crystal  case  method  remark  ⁷¹Ga quadrupole coupling constant (C_Q) [MHz]
amorphous InGaZnO4 (cooled at 3 K/ps)  Ga atom (bonded to 4 O; 3.87 Å from the defect) (the higher in coupling of 2 such) at interstitial H (charge -1; as H on metal; nearest metals Zn at 1.8 Å, In at 1.9 Å, Zn at 2.5 Å, In at 3.4 Å and Zn at 3.5 Å)  LAK on r²SCAN geometries  such values missed their lab check; a learned potential made the glass; usually not the lowest form at this charge; includes a lasting rearrangement of the glass; the sign means little, as η is near 1  -16.6
amorphous In-Ga-Zn oxide (In:Ga:Zn = 1:3:2)  Ga atom (bonded to 4 O; 3.52 Å from the defect) at an O vacancy (charge +2; the missing O was bonded to 2 In and 1 Zn; nearest metals In at 2.2 Å, In at 2.5 Å, Zn at 2.7 Å, Ga at 3.4 Å and Ga at 3.5 Å)  LAK on r²SCAN geometries  such values missed their lab check; a learned potential made the glass; includes a lasting rearrangement of the glass  38.4